Task: estimate the DFT (PBEsol) result for the niobium vanadium sulfide NbV₂S₃ in No. 155.
Answer: B_0 188 GPa

Task: estimate the WC result for SrB2SiS6 in P1 (on the lattice of BaB2SiS6).
Answer: theoretical bandgap 2.8 eV

Q: What does DFT (r2SCAN) give for the Ta-W compound Ta₂W in No. 139?
A: The Debye temperature from elastic constants is 241.4 K.

Task: estimate the DFT-LDA result for the bismuth aluminum gallium oxide Bi₂AlGaO₆ in No. 8.
Answer: V/N 12 Å^3/atom

Task: estimate the hybrid DFT (HSE06) result for GaIn₂N₂As in No. 156 (remark: without LO-TO splitting).
Answer: highest optical phonon frequency at Γ 611 cm⁻¹

Task: estimate the rev-vdW-DF2 result for the Ni-Au-Cu-Sn compound NiAu₂CuSn₂ in No. 71.
Answer: D(E) averaged from about 0.2 eV below to about 0.2 eV above E_F 0.440 states/eV per atom

Task: estimate the vdW-DF2 result for the magnesium mercury iodide Mg₂HgI₄ in No. 166.
Answer: B_0 13 GPa

Q: What does r2SCAN+D3(BJ)-ATM give for the barium yttrium oxide Ba₂Y₂O₅ in No. 46?
A: The E_f is -3.4 eV per atom.

Q: What does r2SCAN+rVV10 give for CrSbF₆ in No. 148?
A: The net spin moment is 0.4 μB per atom.

Q: What does hybrid DFT (HSE06) give for ScMo5 in C2/m?
A: The E_f is 0.1 eV per atom.

Q: What does DFT (r2SCAN) give for Rb2NaIrCl6 in Fm-3m?
A: The average high-frequency dielectric constant is 2.986, the direction-averaged n(0) is 1.728 and the birefringence (n_e − n_o) is 0.000.

Q: What does hybrid DFT (HSE06) give for the potassium platinum phosphide KPt₂P₂ in No. 139?
A: The V/N is 22 Å^3/atom.

Q: What does DFT (PBEsol) give for ordered Mg₀.₂₅Cd₀.₇₅Te in No. 156 (remark: without LO-TO splitting)?
A: The highest optical phonon frequency at Γ is 256 cm⁻¹.

Task: estimate the vdW-DF3-opt1 result for TaV2Ge6 in C222 (on the lattice of TaNb2Ge6).
Answer: theoretical bandgap 0.0 eV

Q: What does hybrid DFT (HSE06) give for A15 Cr₃Si (under biaxial strain of -3.6% in the (110) plane, other dimensions fixed)?
A: The D(E) averaged from about 0.2 eV below to about 0.2 eV above E_F is 0.456 states/eV per atom, the strain energy is 66.89 meV/atom and the avg. in-plane stress (+ = tension) is -29.56 GPa.

Task: estimate the DFT-LDA result for the indium gallium aluminum nitride In₂Ga₂AlN₅ in No. 160.
Answer: reciprocal of the direction-averaged inverse hole effective mass 0.319 mₑ